At the r2SCAN meta-GGA level, tungsten replacing silicon in 4H-silicon carbide (space group P63mc, #186) (4H polytype, quasi-cubic (k) Si site, neutral, 2 unpaired electrons) shows a separation between the tungsten atom and each of its 3 nearest carbon atoms of 2.03 angstrom, a force constant k of the W–C stretch (3 nearest C atoms) of 14.5 eV/Å², a W–C distance (4th nearest C atom) of 2.07 angstrom and a W–C stretching force constant for the 4th nearest C atom of 11.5 eV/Å².

According to r2SCAN meta-GGA, interstitial W in C (space group Fd-3m) (neutral) has a W–C distance (5th nearest C atom) of 1.99 angstrom and a W–C stretching force constant for the 5th nearest C atom of 21.7 eV/Å².